First-principles data

At the LAK on r2SCAN geometries level, an In atom (neighbours O at 2.03, 2.07, 2.17, 2.18 and 2.23 Å; nearest metal Ga at 2.94 Å; 2.26 Å from the defect) at an O vacancy (charge +1; the missing O was bonded to 3 In and 1 Ga; nearest metals Ga at 1.8 Å, In at 2.3 Å, In at 2.5 Å, In at 2.7 Å and Ga at 3.3 Å) in low-density a-InGaZnO$_4$ (ρ = 5.53 g/cm³) (remark: a learned potential made the glass; this form is never the stable one in HSE06) shows a net s spin on the atom (in its PAW sphere) of -0.002 electrons, a net p spin on the atom (in its PAW sphere) of 0.000 electrons and a net d spin on the atom (in its PAW sphere) of 0.004 electrons.

According to DFT (r2SCAN), an H atom (neighbours Zn at 1.68 Å (which has 3 O), Zn at 1.85 Å (4 O); nearest O at 2.51 and 2.54 Å) with the most spin in its sphere at interstitial H (charge 0; as H on metal; nearest metals Zn at 1.7 Å, Zn at 1.9 Å, Ga at 2.9 Å, Zn at 3.6 Å and Ga at 3.7 Å) in non-crystalline Ga-Zn oxide of metal composition Ga:Zn = 1:2 (remark: a learned potential made the glass; the structure isn't a minimum in HSE06; this form is never the stable one in HSE06) has a net s spin on the atom (in its PAW sphere) of 0.167 electrons.

According to DFT (r2SCAN), a Zn atom (neighbours O at 1.94, 1.97 and 2.07 Å; H at 1.67 Å; nearest metal Zn at 2.65 Å; 1.67 Å from the defect) at interstitial H (charge 0; as H on metal; nearest metals Zn at 1.7 Å, Zn at 1.7 Å, In at 3.0 Å, Ga at 3.3 Å and Zn at 3.7 Å) in a-InGaZnO (In:Ga:Zn = 5:1:6) (remark: a learned potential made the glass; the structure isn't a minimum in HSE06; this form is never the stable one in HSE06) has a net s spin on the atom (in its PAW sphere) of 0.002 electrons, a net p spin on the atom (in its PAW sphere) of 0.020 electrons and a net d spin on the atom (in its PAW sphere) of 0.054 electrons.

At the LAK on r2SCAN geometries level, an In atom (neighbours O at 2.13, 2.19, 2.20 and 2.37 Å; nearest metal Ga at 3.13 Å; 2.01 Å from the defect) with the most spin in its sphere at an O vacancy (charge +1; the missing O was bonded to 2 In and 1 Ga; nearest metals In at 2.0 Å, Ga at 3.1 Å, In at 3.1 Å, Ga at 3.2 Å and Ga at 3.2 Å) in amorphous In-Ga oxide (In:Ga = 1:1) (remark: a learned potential made the glass; this form is never the stable one in HSE06) shows a net s spin on the atom (in its PAW sphere) of 0.252 electrons, a net p spin on the atom (in its PAW sphere) of 0.099 electrons and a net d spin on the atom (in its PAW sphere) of -0.008 electrons.

At the HSE06 on r2SCAN geometries level, a Zn atom (neighbours O at 1.92, 1.94, 2.01 and 2.04 Å; H at 1.75 Å; nearest metal Ga at 2.91 Å; 1.75 Å from the defect) at interstitial H (charge 0; as H on metal; nearest metals Zn at 1.7 Å, Zn at 1.8 Å, In at 2.9 Å, In at 3.3 Å and In at 3.5 Å) in a-InGaZnO (In:Ga:Zn = 2:1:2) (remark: a learned potential made the glass; the structure isn't a minimum in HSE06; this form is never the stable one in HSE06) shows a net s spin on the atom (in its PAW sphere) of -0.013 electrons, a net p spin on the atom (in its PAW sphere) of 0.001 electrons and a net d spin on the atom (in its PAW sphere) of 0.082 electrons.

At the LAK on r2SCAN geometries level, an O atom (neighbours Zn at 1.96 Å (which has 3 O), Zn at 2.02 Å (4 O), In at 2.19 Å (6 O), Ga at 2.23 Å (6 O), In at 2.37 Å (4 O); 3.15 Å from the defect) at an O vacancy holding one H (charge 0; as H on metal; the missing O was bonded to 2 Ga and 1 Zn; nearest metals In at 1.9 Å, Zn at 2.2 Å, Ga at 2.7 Å, In at 3.0 Å and Ga at 3.1 Å) in a-InGaZnO (In:Ga:Zn = 1:1:2) (remark: a learned potential made the glass; it may ionize in a larger cell; this form is never the stable one in HSE06) shows a net s spin on the atom (in its PAW sphere) of 0.011 electrons and a net p spin on the atom (in its PAW sphere) of 0.089 electrons.

According to HSE06 on r2SCAN geometries, an O atom (neighbours Zn at 1.96 Å (which has 4 O), Zn at 2.01 Å (4 O), Zn at 2.06 Å (4 O), Zn at 2.08 Å (4 O); 2.47 Å from the defect) with the most spin in its sphere at interstitial H (charge 0; as H on metal; nearest metals Zn at 1.7 Å, Zn at 1.8 Å, Zn at 3.0 Å, Zn at 3.2 Å and Zn at 3.3 Å) in amorphous Ga-Zn oxide (Ga:Zn = 1:5) (remark: a learned potential made the glass; this form is never the stable one in HSE06) has a net s spin on the atom (in its PAW sphere) of 0.006 electrons and a net p spin on the atom (in its PAW sphere) of 0.194 electrons.

At the HSE06 on r2SCAN geometries level, a Zn atom (neighbours O at 1.87, 1.96 and 1.98 Å; nearest metal Zn at 2.86 Å; 1.7 Å from the defect) with the most spin in its sphere at an O vacancy (charge +1; the missing O was bonded to 1 Ga and 3 Zn; nearest metals Zn at 1.7 Å, Zn at 1.9 Å, Zn at 2.2 Å, Zn at 2.9 Å and Ga at 2.9 Å) in a-InGaZnO (In:Ga:Zn = 1:3:6) (remark: a learned potential made the glass; this form is never the stable one in HSE06) shows a net s spin on the atom (in its PAW sphere) of 0.040 electrons, a net p spin on the atom (in its PAW sphere) of 0.044 electrons and a net d spin on the atom (in its PAW sphere) of 0.007 electrons.

According to DFT (r2SCAN), a Ga atom (neighbours O at 1.92, 1.96, 1.97, 2.09, 2.14 and 2.17 Å; nearest metal Ga at 3.08 Å; 4.97 Å from the defect) at interstitial H (charge 0; as a hydroxyl; nearest metals Ga at 2.4 Å, Ga at 2.6 Å, Ga at 2.6 Å, Ga at 3.2 Å and Ga at 3.2 Å) in amorphous Ga2O3 (remark: a learned potential made the glass; this form is never the stable one in HSE06) has a net s spin on the atom (in its PAW sphere) of 0.012 electrons, a net p spin on the atom (in its PAW sphere) of 0.006 electrons and a net d spin on the atom (in its PAW sphere) of 0.001 electrons.

According to DFT (r2SCAN), an O atom (neighbours Zn at 1.95 Å (which has 3 O), Zn at 1.98 Å (4 O), Zn at 1.99 Å (4 O), In at 2.24 Å (6 O); 3.02 Å from the defect) at an O vacancy (charge +1; the missing O was bonded to 1 In and 2 Zn; nearest metals Zn at 1.6 Å, Zn at 1.7 Å, Zn at 2.7 Å, In at 3.0 Å and In at 3.1 Å) in amorphous In-Ga-Zn oxide (In:Ga:Zn = 1:1:4) (remark: a learned potential made the glass; it may ionize in a larger cell; this form is never the stable one in HSE06) has a net s spin on the atom (in its PAW sphere) of 0.008 electrons and a net p spin on the atom (in its PAW sphere) of 0.059 electrons.

At the HSE06 on r2SCAN geometries level, an In atom (neighbours O at 2.10, 2.11, 2.21, 2.25 and 2.35 Å; nearest metal Zn at 3.09 Å; 2.03 Å from the defect) at an O vacancy holding one H (charge 0; as H on metal; the missing O was bonded to 3 In; nearest metals In at 2.0 Å, In at 2.0 Å, In at 2.7 Å, In at 3.4 Å and In at 3.5 Å) in non-crystalline In-Zn oxide of metal composition In:Zn = 2:1 (remark: a learned potential made the glass; it may ionize in a larger cell; this form is never the stable one in HSE06) shows a net s spin on the atom (in its PAW sphere) of 0.027 electrons, a net p spin on the atom (in its PAW sphere) of 0.021 electrons and a net d spin on the atom (in its PAW sphere) of 0.007 electrons.

According to DFT (r2SCAN), a Zn atom (neighbours O at 1.96, 1.97, 1.98 and 2.01 Å; nearest metal Zn at 2.75 Å; 4.77 Å from the defect) at an O vacancy (charge +1; the missing O was bonded to 2 Ga and 2 Zn; nearest metals Ga at 1.8 Å, Ga at 1.8 Å, Zn at 2.3 Å, Zn at 2.4 Å and Zn at 3.5 Å) in non-crystalline Ga-Zn oxide of metal composition Ga:Zn = 1:1 (remark: a learned potential made the glass; this form is never the stable one in HSE06) has a net s spin on the atom (in its PAW sphere) of 0.003 electrons, a net p spin on the atom (in its PAW sphere) of 0.002 electrons and a net d spin on the atom (in its PAW sphere) of 0.001 electrons.

At the DFT (r2SCAN) level, an H atom (neighbours Ga at 1.57 Å (which has 3 O); nearest O at 2.26 and 2.42 Å) at an O vacancy holding one H (charge 0; as H on metal; the missing O was bonded to 2 Ga and 1 Zn; nearest metals Ga at 1.7 Å, Ga at 1.8 Å, Zn at 2.4 Å, Ga at 2.9 Å and Ga at 3.1 Å) in non-crystalline Ga-Zn oxide of metal composition Ga:Zn = 5:1 (remark: a learned potential made the glass; this form is never the stable one in HSE06) shows a net s spin on the atom (in its PAW sphere) of 0.001 electrons.

According to DFT (r2SCAN), a Zn atom (neighbours O at 1.92, 1.95 and 1.96 Å; H at 1.72 Å; nearest metal Zn at 2.84 Å; 1.72 Å from the defect) at interstitial H (charge 0; as H on metal; nearest metals Zn at 1.7 Å, Zn at 1.7 Å, Zn at 2.5 Å, Zn at 2.9 Å and Zn at 3.0 Å) in non-crystalline In-Zn oxide of metal composition In:Zn = 1:5 (remark: a learned potential made the glass; the structure isn't a minimum in HSE06; this form is never the stable one in HSE06) has a net s spin on the atom (in its PAW sphere) of -0.006 electrons, a net p spin on the atom (in its PAW sphere) of 0.010 electrons and a net d spin on the atom (in its PAW sphere) of 0.046 electrons.

At the LAK on r2SCAN geometries level, an O atom (neighbours Zn at 2.02 Å (which has 5 O), In at 2.13 Å (5 O), In at 2.17 Å (6 O), In at 2.18 Å (6 O); 2.68 Å from the defect) at interstitial H (charge 0; as H on metal; nearest metals In at 2.0 Å, In at 2.1 Å, Zn at 3.1 Å, In at 3.2 Å and In at 3.5 Å) in non-crystalline In-Zn oxide of metal composition In:Zn = 5:1 (remark: a learned potential made the glass; the structure isn't a minimum in HSE06; this form is never the stable one in HSE06) shows a net s spin on the atom (in its PAW sphere) of 0.002 electrons and a net p spin on the atom (in its PAW sphere) of 0.053 electrons.

According to LAK on r2SCAN geometries, an O atom (neighbours Ga at 1.79 Å (which has 3 O), Ga at 1.84 Å (4 O), Ga at 2.01 Å (5 O); 2.57 Å from the defect) at an O vacancy (charge +1; the missing O was bonded to 2 Ga and 1 Zn; nearest metals Ga at 1.9 Å, Zn at 1.9 Å, Ga at 1.9 Å, Ga at 3.1 Å and Ga at 3.3 Å) in amorphous In-Ga-Zn oxide (In:Ga:Zn = 1:2:1) (remark: a learned potential made the glass; the structure isn't a minimum in HSE06; this form is never the stable one in HSE06) has a net s spin on the atom (in its PAW sphere) of 0.004 electrons and a net p spin on the atom (in its PAW sphere) of 0.066 electrons.

At the DFT (r2SCAN) level, an O atom (neighbours Ga at 1.85 Å (which has 5 O), Ga at 2.03 Å (4 O), Zn at 2.04 Å (5 O), In at 2.15 Å (6 O); 2.8 Å from the defect) at an O vacancy (charge +1; the missing O was bonded to 2 Ga; nearest metals Ga at 1.9 Å, Ga at 2.4 Å, Zn at 2.7 Å, Ga at 2.9 Å and Zn at 3.0 Å) in a-InGaZnO (In:Ga:Zn = 1:4:1) (remark: a learned potential made the glass; this form is never the stable one in HSE06) shows a net s spin on the atom (in its PAW sphere) of 0.008 electrons and a net p spin on the atom (in its PAW sphere) of 0.044 electrons.

At the DFT (r2SCAN) level, an In atom (neighbours O at 2.05, 2.07, 2.08 and 2.30 Å; nearest metal Zn at 2.86 Å; 2.09 Å from the defect) at an O vacancy (charge +1; the missing O was bonded to 2 In and 1 Zn; nearest metals Zn at 1.7 Å, In at 2.1 Å, In at 2.1 Å, Zn at 2.9 Å and Zn at 3.2 Å) in non-crystalline In-Zn oxide of metal composition In:Zn = 1:2 (remark: a learned potential made the glass; this form is never the stable one in HSE06) shows a net s spin on the atom (in its PAW sphere) of 0.022 electrons, a net p spin on the atom (in its PAW sphere) of 0.032 electrons and a net d spin on the atom (in its PAW sphere) of 0.011 electrons.

At the LAK on r2SCAN geometries level, an O atom (neighbours Ga at 1.91 Å (which has 4 O), Ga at 1.94 Å (4 O), Ga at 1.96 Å (4 O); 2.22 Å from the defect) at an O vacancy (charge +1; the missing O was bonded to 3 Ga; nearest metals Ga at 1.6 Å, Ga at 1.8 Å, Ga at 1.9 Å, Ga at 3.3 Å and Zn at 3.5 Å) in non-crystalline Ga-Zn oxide of metal composition Ga:Zn = 2:1 (remark: a learned potential made the glass; it may ionize in a larger cell; this form is never the stable one in HSE06) shows a net s spin on the atom (in its PAW sphere) of 0.013 electrons and a net p spin on the atom (in its PAW sphere) of 0.047 electrons.

According to HSE06 on r2SCAN geometries, an In atom (neighbours O at 2.07, 2.09, 2.14, 2.15 and 2.46 Å; nearest metal In at 3.27 Å; 4.1 Å from the defect) at an O vacancy holding one H (charge 0; as H on metal; the missing O was bonded to 2 Ga and 1 Zn; nearest metals Zn at 2.1 Å, In at 2.1 Å, In at 2.5 Å, Ga at 3.2 Å and Ga at 3.6 Å) in a-InGaZnO (In:Ga:Zn = 2:3:1) (remark: a learned potential made the glass; this form is never the stable one in HSE06) has a net s spin on the atom (in its PAW sphere) of 0.003 electrons, a net p spin on the atom (in its PAW sphere) of 0.000 electrons and a net d spin on the atom (in its PAW sphere) of 0.000 electrons.

According to DFT (r2SCAN), a Ga atom (neighbours O at 1.80, 1.83 and 1.90 Å; nearest metal In at 2.95 Å; 2.37 Å from the defect) with the most spin in its sphere at an O vacancy (charge +1; the missing O was bonded to 1 In, 1 Ga and 1 Zn; nearest metals Zn at 2.1 Å, In at 2.4 Å, Ga at 2.4 Å, Ga at 2.6 Å and Zn at 3.2 Å) in a-InGaZnO (In:Ga:Zn = 3:2:1) (remark: a learned potential made the glass; this form is never the stable one in HSE06) has a net s spin on the atom (in its PAW sphere) of 0.063 electrons, a net p spin on the atom (in its PAW sphere) of 0.089 electrons and a net d spin on the atom (in its PAW sphere) of 0.014 electrons.

According to HSE06 on r2SCAN geometries, an In atom (neighbours O at 2.05, 2.06, 2.13, 2.24 and 2.55 Å; nearest metal In at 3.40 Å; 2.56 Å from the defect) at interstitial H (charge 0; as H on metal; nearest metals In at 2.2 Å, In at 2.6 Å, Ga at 2.6 Å, In at 2.7 Å and In at 3.0 Å) in a-InGaZnO (In:Ga:Zn = 4:1:1) (remark: a learned potential made the glass; the structure isn't a minimum in HSE06; this form is never the stable one in HSE06) has a net s spin on the atom (in its PAW sphere) of -0.003 electrons, a net p spin on the atom (in its PAW sphere) of -0.001 electrons and a net d spin on the atom (in its PAW sphere) of 0.002 electrons.

At the HSE06 on r2SCAN geometries level, an O atom (neighbours In at 2.16 Å (which has 6 O), In at 2.16 Å (4 O), In at 2.19 Å (5 O), In at 2.34 Å (6 O); 3.25 Å from the defect) at an O vacancy (charge +1; the missing O was bonded to 1 In and 3 Zn; nearest metals In at 2.1 Å, Zn at 2.2 Å, Zn at 2.5 Å, Zn at 2.7 Å and Zn at 3.3 Å) in a-InGaZnO (In:Ga:Zn = 3:1:1) (remark: a learned potential made the glass; it may ionize in a larger cell; this form is never the stable one in HSE06) shows a net s spin on the atom (in its PAW sphere) of 0.009 electrons and a net p spin on the atom (in its PAW sphere) of 0.035 electrons.

According to HSE06 on r2SCAN geometries, an O atom (neighbours In at 2.12 Å (which has 5 O), In at 2.15 Å (5 O), In at 2.15 Å (4 O), In at 2.52 Å (6 O); 2.73 Å from the defect) at an O vacancy (charge +1; the missing O was bonded to 3 In; nearest metals In at 1.9 Å, In at 2.0 Å, In at 2.9 Å, In at 3.6 Å and In at 3.7 Å) in amorphous In$_2$O$_3$ (a-In$_2$O$_3$) (remark: a learned potential made the glass; it may ionize in a larger cell; this form is never the stable one in HSE06) has a net s spin on the atom (in its PAW sphere) of 0.008 electrons and a net p spin on the atom (in its PAW sphere) of 0.038 electrons.